Formula  Symmetry  Case  Theory  Remark  Result
CHCOH* dissociation into COH* and CH* on Rh(111)  -  -  rev-vdW-DF2  not checked against measurements  reaction energy with each species adsorbed separately -0.57 eV
Cl/NiAl(110) (Al–Ni-terminated surface)  -  1.4 Cl atoms/nm², most stable site  BEEF-vdW on rescaled rev-vdW-DF2 geometries  the same calculation in rev-vdW-DF2 missed its lab check on pure metals  adsorption energy (Cl taken from gaseous HCl minus ½ H2, negative if exothermic) -0.93 eV
bare monoclinic WO$_{3}$(001) substrate  -  ordered monolayer of the sulfonic acid C8H18O3S (R-SO3H → RSO3* + H*, R = octyl, H* on a surface anion), 3.69 molecules per nm², 2 per cell  rev-vdW-DF2  this kind of calculation missed its lab check; such tilts were far too large  average inclination of the tails to the substrate normal 45.5 °
amorphous phase of Al$_{3}$O$_{3}$N  -  reaction Al-N + H2O → Al-OH + H-N of one molecule with one Al-N bond, at one 1.82 Å bond picked as typical, with the attacked Al bonded to 2 O and 2 N, and the leaving N to 4 Al at angles of 106°, 115° and 127° to the bond  r2SCAN on r2SCAN+rVV10 geometries  not checked against measurements; a learned potential made the glass; other bonds change too; the search is unsure in glasses with a metal  insertion energy of the intact molecule from the gas phase to a site beside the bond in the empty glass 0.55 eV
Al substituting for Mo at the (211) twin boundary in C11b MoSi$_{2}$  -  substituting on the most compressed Mo site, one solute atom per 0.85 nm²  DFT (r2SCAN)  not checked against measurements  energy change on moving the solute from a substitutional site in bulk MoSi$_{2}$ to the segregation site -0.88 eV
gas-phase reaction Zr(nBu)Cl3 → ZrHCl3 + C4H8  -  C4H8: 1-butene  CCSD(T)//PBE0-D3(BJ)  not checked against measurements  ΔH$_{rxn}$ at 298 K 134.6 kJ/mol
bare W(110) slab  -  reaction MoCl5 → MoCl4* + Cl* at a full inhibitor layer of benzaldehyde (bound by benzaldehyde → C7H5O* + ½ H2; 2.0 per nm²), less one molecule per cell,, 1.48 nm² cell  rev-vdW-DF2//r2SCAN+rVV10  not checked against measurements  reaction energy to the adsorbed products, relative to the separated reactants -6.14 eV
cubic Pt  Fm$\bar{3}$m  cleavage along a (111) plane doped with Cu at Pt sites, 3.72 Cu per nm² or 1 per 4 primitive cells of the plane, neutral cell, cut between atomic planes 2.27 Å apart, with Cu on the relaxed surface after cleaving  DFT (r2SCAN)  a lower, probably false magnetic state was set aside  QTAIM atomic charge q(Cu) 0.43 e; d$_{min}$(Cu-Pt) 2.722 angstrom; vertical position of Cu with respect to the outermost host atom (positive outward) -0.04 angstrom
formation of [Cu(C$_{3}$H$_{5}$O$_{3}$)(H$_{2}$O)$_{4}$]⁺ from [Cu(H$_{2}$O)$_{6}$]²⁺ and C$_{3}$H$_{5}$O$_{3}$⁻ with release of 2 H$_{2}$O in aqueous solution  -  ligand, in any protonation state: L-lactate  ωB97M-V/SMD//B3LYP-D4 with 12 explicit outer waters  this method missed its lab check; the method's mean absolute error on like measurements is 1.8 log units  base-10 logarithm of the binding constant K at 25 °C 4.1; standard reaction free energy ΔG° at 25 °C -23.4 kJ/mol
dissociation of adsorbed SiH$_{3}$Cl into adsorbed SiH$_{2}$Cl and an adsorbed H atom on Ni-terminated δ-Ni$_{2}$Si(100) (axes b < a < c)  -  -  r2SCAN+rVV10//rev-vdW-DF2  not checked against measurements  reaction energy with each species adsorbed separately -0.49 eV
B-Ta$_{2}$O$_{5}$  C2/c  substitutional vanadium impurity at the Ta site  r2SCAN with HSE06 band edges  a further charge may be stable; this method missed its lab check  highest stable defect charge state 0.00 e; lowest stable charge state q -3 e
amorphous In-Zn oxide (In:Zn = 5:1)  -  O atom (bonded to 3 In and 1 Zn; 2.74 Å from the defect) at an O vacancy holding one H (charge -1; as H on metal; the missing O was bonded to 3 In; nearest metals In at 1.9 Å, In at 2.0 Å, In at 2.4 Å, In at 2.7 Å and Zn at 4.0 Å)  DFT (r2SCAN)  such values missed their lab check; a learned potential made the glass; the structure isn't a minimum in HSE06; it may ionize in a larger cell; metals trap two of the electrons, and in HSE06 such forms are almost never as stable as charge +1  ¹⁷O quadrupole coupling constant (C_Q) 2.12 MHz; electric field gradient asymmetry parameter 0.89
Cl substituting for Cu at the coincidence interface of Al-terminated θ-CuAl2(001) with Ti(0001)  -  one solute atom per 1.08 nm², matched at 3:15 surface cells, rotated by 15°, Ti strained by 0.1% and -3.6%  DFT-PBEsol  the same calculation in r2SCAN missed its lab check; an idealized interface, with no sites tried inside the Ti; the partner has distorted; the interface was relaxed in a higher electronic state; the conductor would break within itself first  Δ(2γ_int) per solute atom in the Rice-Wang model, solute on the Ti fracture surface (negative = embrittling) -2.08 eV
bare Ru(0001)  -  (cyclopentadienyl)trimethoxohafnium adsorbed, 1.01 nm² cell  r2SCAN+rVV10  -  minimum Hf(molecule)–Ru(surface) distance 2.62 angstrom; minimum O(molecule)–Ru(surface) distance 2.10 angstrom; largest relative Hf–O bond length change (elongation) in the adsorbed molecule 12 %; adsorbate net charge from Bader analysis -0.20 e
gaseous MnCl(CO)2  -  name: dicarbonylchloromanganese  B2GP-PLYP-D3(BJ)//ωB97X-D3(BJ)  not checked against measurements; spin-contaminated  vertical ionization potential 7.21 eV; ionization energy (adiabatic) 6.68 eV; EA (vertical) 0.92 eV
AlN(10$\bar{1}$0) with all Al on-top sites singly occupied by NH$_{2}$ and all N on-top sites by H  -  band of the N-H stretch of weakly hydrogen-bonded NH bonded to three Al (one mode per cell) at the reacting site before the step N-H* + Hf(NEtMe)4 → N-Hf(NEtMe)3* + HNEtMe, 0.9 nm² cell  r2SCAN+rVV10  rough for a hydrogen-bonded group  Morse estimate of the anharmonic vibrational wave number 3117 cm^-1
amorphous InGaZnO$_{4}$ surface with 6.9 OH groups per nm²  -  band of the bend of OH bonded to Ga and In (the highest in wavenumber of 3 such; one mode per cell), 1.2 nm² cell  DFT-PBEsol  such values missed their lab check in r2SCAN+rVV10; one small patch, and a learned potential made the glass  harmonic vibrational frequency 1073 cm^-1
cubic Ir  Fm$\bar{3}$m  free-standing (111) nanofilm (thickness 3.11 nm), 14 atomic layers, with 7.8 O atoms/nm² adsorbed in an ordered layer on the top face, 300 K, current along [1-21]  PBEsol on rescaled r2SCAN geometries  not checked against measurements  ballistic conductance divided by width (G$_{b}$/W) 59.7 G₀/nm; ballistic electrical conductance divided by cross-section area 1.49 ×10¹⁵ S/m²; per-area ballistic conductance ratio (G/A)/(G/A)_bulk 0.738; electrical conductivity normalized to the bulk value for the same constant relaxation time 0.575; ballistic conductance normalised by that of the bare film for the same transport direction 0.882
a free-standing (100) film of 7 cation layers cut from tetragonal (P42/nmc) Hf0.5Zr0.5O2  -  indexed on a 3.6 × 3.6 × 5.2 Å cell, Hf and Zr in alternate planes, bare  r2SCAN+rVV10  not checked against measurements; the film left that phase as it relaxed, and what it became depends on the search  mean QTAIM charge of the cations in cation plane 1 from the surface (top and bottom averaged) 2.61 e; mean QTAIM charge of the cations in cation plane 2 from the surface (top and bottom averaged) 2.65 e; mean QTAIM charge of the cations in cation plane 3 from the surface (top and bottom averaged) 2.66 e; mean QTAIM charge of the cations in cation plane 4 from the surface (top and bottom averaged) 2.70 e
H adsorbed on clean TiN(100), coverage 16.8 nm⁻²  -  removal of one surface atom as TiH(g), 0.71 nm² cell  rev-vdW-DF2//r2SCAN+rVV10  not checked against measurements; a rebuilt layer, which a real surface needn't reach; an upper bound  E$_{rem}$, lowest value among the sites found, any ligands sourced from the surface 7.64 eV
amorphous GaZnO_x (Ga/Zn = 2/1)  -  Ga atom (bonded to 4 O; 2.99 Å from the defect) at an O vacancy holding two H (charge 0; as two H on metals; the missing O was bonded to 3 Ga; nearest metals Ga at 1.6 Å, Ga at 2.2 Å, Ga at 3.1 Å, Zn at 3.2 Å and Ga at 3.3 Å)  DFT (r2SCAN)  not checked against measurements; a learned potential made the glass; with the core hole its sign may differ  initial-state chemical shift of the Ga 1s binding energy from its mean in the defect-free film 0.15 eV; initial-state Ga 1s core-level shift (CLS) from the same atom's binding energy in the pristine structure 0.35 eV
polar orthorhombic (Pca21) ZrO$_{2}$ with Sn on 12.5% of the cation sites  -  stress-free, one quasi-random Zr28Sn4O64 cell  hybrid DFT (HSE06)  not checked against measurements  mean electronic dielectric constant 4.60
one Mo atom on substrate-free monolayer 1H-WSe$_{2}$ with one vacant W site  -  where it lands from above  r2SCAN+rVV10  -  Bader effective charge of Mo, positive for electron loss 0.98 e; m$_{Hirshfeld}$(Mo) 2.39 μ_B; total magnetisation 0 μ_B; shortest Mo–Se interatomic distance 2.37 angstrom
a-InGaZnO (In:Ga:Zn = 4:2:3)  -  Ga atom (neighbours O at 1.81, 1.83, 1.84 and 1.87 Å; nearest metal Zn at 3.08 Å), defect-free, quenched sample 3  HSE06 ΔSCF on r2SCAN geometries  not checked against measurements; a learned potential made the glass  Ga 2p XPS binding energy shift vs. the mean over Ga atoms in the defect-free film -0.20 eV